reaction Cu(CH3N(CH2)CH2CH(CH3)O)(dmap)* → Cu(dmap)* + CH3N(CH2)CH2CH(CH3)O* on Al/Cu-terminated θ-CuAl2(101), dmap: 1-dimethylamino-2-propoxide / RPBE//rev-vdW-DF2 (remark: this method puts whole depositions too far uphill; the surface itself rearranges) / reaction energy (each species adsorbed separately) -1.15 eV
hydroxylated monoclinic ZrO₂(1̄11), with 4.5 bridging OH per nm², reaction O-H* + O-Zr(NEt2)3* → (O)2Zr(NEt2)2* + HNEt2 (later ligand exchange; following O-H* + Zr(NEt2)4 → O-Zr(NEt2)3* + HNEt2; the grafted Zr is bonded to two O of the surface), computational cell spanning 1.33 nm^2 / r2SCAN+rVV10 (remark: not checked against measurements; other bonds change too) / reaction energy (to the separated products) 1.30 eV / desorption energy of the gaseous product 0.57 eV
hydroxyl-covered α-Al₂O₃(0001) surface bearing 15.3 bridging OH groups nm⁻², reaction O-H* + O-TiCl3* → (O)2TiCl2* + HCl (later ligand exchange; following O-H* + TiCl4 → O-TiCl3* + HCl; the grafted Ti is bonded to one O and two OH of the surface), 1.37 nm² simulation cell / rev-vdW-DF2//r2SCAN+rVV10 (remark: not checked against measurements) / reaction energy (to the separated products, at the best site found) 1.02 eV
AlCl₂* → AlCl* + Cl* on Rh(111) at an AlCl precoverage of 9.9 nm⁻², periodic surface cell of 1.01 square nanometres / rev-vdW-DF2 (remark: this method puts whole depositions too far uphill; an adsorbed state may be short-lived; the layer rearranges into a higher form than its reference, and a lower one may exist) / reaction energy (each species adsorbed separately) 2.35 eV
breakdown of CNH₂ already adsorbed on Si-terminated Mo₅Si₃(110) into NH₂* and adsorbed C / rev-vdW-DF2 (remark: not checked against measurements) / reaction energy (each species adsorbed separately) 0.01 eV
(0001) surface of β-Si₃N₄ covered with NH₂ (6.0 nm⁻²) and NH (6.0 nm⁻²), reaction N-WF3(NH2)2* + NH3 → N-WF2(NH2)3* + HF (co-reactant's ligand exchange; following N-H* + WF6 → N-WF5* + HF and then N-WF5* + NH3 → N-WF4(NH2)* + HF and then N-WF4(NH2)* + NH3 → N-WF3(NH2)2* + HF; the grafted W is bonded to one N of the surface; one surface proton has also moved), computational cell spanning 1.50 nm^2 / HSE06-D3(BJ)//r2SCAN+rVV10 with a ωB97M-V cluster correction (remark: not checked against measurements) / reaction energy (from the separated reactants to the separated products) 1.29 eV / reaction energy (from the separated reactants to the adsorbed products, before desorption) -0.02 eV / desorption energy of the gaseous product 1.31 eV
non-crystalline LaAlO₃, reaction Al-O + CH3OH → Al-OCH3 + H-O of one molecule with one Al-O bond, attack on Al in one AlO4 unit, breaking a representative 1.81 Å bond to O with 2 Al and 2 La neighbors at 94°, 97° and 158° to that bond / PBE0-D3(BJ) on r2SCAN+rVV10 geometries (remark: the same calculation in r2SCAN+rVV10 missed its lab check on reaction energies; a learned potential made the glass; other bonds change too; the search is unsure in glasses with a metal; the attacked bond doesn't fully break) / reaction energy (from the free gas and the empty glass, negative if favourable) 1.62 eV
Si(100)-(2×1), with one H on each dimer atom, etch step H(g) → H (on the site's neighbour Si), with none of the surface's bonds parted, though Si-Si is stretched to 2.9 Å (the first reaction of H• near the C-Si back bond of (*Si)2(*SiH)CH; C in place of the reacting Si atom), 1.18 nm² cell / HSE06-D3(BJ)//r2SCAN+rVV10 (remark: not checked against measurements) / reaction energy (from the separated reactants to the product) -1.00 eV